{"compound": "SnCO4", "space_group": "C2/m", "method": "PW91", "remark": "doubtful", "reciprocal of the direction-averaged inverse hole effective mass [m_0]": 2.268}
{"compound": "Cu₂S (copper sulfide)", "space_group": "Pn3̄m", "experimental value": "Cu2S (chalcocite, P21/c): hole mass = 1.5 m_e (approximate)", "method": "DFT-PBEsol", "reciprocal of the direction-averaged inverse hole effective mass [m_0]": 0.441, "second-order elastic constant C11 [GPa]": 79.36, "second-order elastic constant C12 [GPa]": 77.48, "second-order elastic constant C44 [GPa]": -1.21}